Calculated properties

When the etch step Cl2(g) → Cl (on 1 Hf and 1 O) + Cl (on 2 Hf), with the surface's Hf-O formed, and Hf-O parted (Cl2 breaking its Cl-Cl bond) on bare monoclinic HfO2(001) (1.06 nm² cell) is calculated with r2SCAN+rVV10 (remark: not checked against measurements; a barrierless path may exist; a higher saddle may lie on the way; the saddle covers only a later part of the step; the saddle covers only part of the step; the saddle may be that of another motion; the surface is metastable, as it has a lower form), the reverse barrier is 0.47 eV.

When the ligand transfer O* + COF2 → O-COF* + F*, which hands F to a top Zr atom (originally bonded to 6 O) on m-ZrO2(-111), clean surface (1.33 nm² cell) is calculated with HSE06-D3(BJ)//r2SCAN+rVV10 (remark: not checked against measurements; a higher saddle may lie on the way; a lower path may exist; the ligand ends on another atom; the saddle covers only a later part of the step; the saddle covers only part of the step), the reverse barrier is 1.25 eV.

When the reaction ZnEt2 → ZnEt* + Et* (dissociative adsorption) on monolayer MoS2, with one top S in 16 missing (1.40 nm² cell) is calculated with r2SCAN+rVV10 (remark: this method missed its lab check on barriers; a structure isn't fully relaxed), the reverse barrier is 0.03 eV.

We ran RPBE on O vacancy near the amorphous HfO2/amorphous SiO2 interface (model 2) (1.2 Å into the amorphous SiO2 from interface 1, total charge 0, reaction: Si-Si + HF → Si-F + H-Si) (remark: one path at one site in one model; an end point may not be fully relaxed; may include a change elsewhere in the stack; the products have a lower arrangement; not checked against measurements) and found that its reverse barrier is 1.63 eV.

When the ligand transfer F* + AlCl(CH3)2 → CH3* + AlFCl(CH3), which hands CH3 to a top Sc atom (originally bonded to 5 F; already with 2 CH3 in place of as many F) on 5-coordinated surface site of ScF3 (100) (1.62 nm² cell) is calculated with HSE06-D3(BJ)//r2SCAN+rVV10 (remark: r2SCAN+rVV10 missed its lab check on barriers; a lower path may exist; other bonds change too), the reverse barrier (from the adsorbed products) is 0.09 eV.

When the etch step Br(g) → Br (on the site's own Ge), with none of the surface's bonds parted (the first reaction of Br• near the Ge-Ge dimer bond of (*Ge)2(*GeCl)GeCl) on Ge(100)-(2×1) surface with every surface dimer terminated by one Cl per atom (1.28 nm² cell) is calculated with rev-vdW-DF2//r2SCAN+rVV10 (remark: r2SCAN+rVV10 missed its lab check on barriers; a barrierless path may exist; another bond may react more easily; its electronic state is in doubt; semilocal DFT tends to lower or remove radicals' barriers; the etchant has already bound at the start; the saddle covers only part of the step; the saddle may be that of another motion), the reverse barrier is 0.06 eV.

We ran r2SCAN+rVV10 on a Si dangling bond (backed by two Si and one Ge, a centre of the Pb family) near the interface of SiO2 layer on Si0.5Ge0.5(001) strained to match silicon in-plane (0.9 Å into the Si0.5Ge0.5 from interface 1, total charge 0, reaction: Si• + NH3 → Si-NH2 + H) (remark: one path at one site in one model; the bonds that change differ from those named; the released atom ends up bonded, not free; may include a change elsewhere in the stack; the products have a lower arrangement; not checked against measurements) and found that its reverse barrier is 0.56 eV.

We ran HSE06-D3(BJ)//r2SCAN+rVV10 on the reaction NH3(g) → NH2* + H* (dissociative adsorption; NH2 goes to the In rest atom and H to the In adatom) at an adatom and the nearest rest atom (bare In and bare In) on clean In-adatom InN(0001)-(2×2) surface (1.30 nm² cell) (remark: r2SCAN+rVV10 missed its lab check on barriers; its electronic state is in doubt; the path was followed in a higher electronic state) and found that its reverse barrier is 1.65 eV.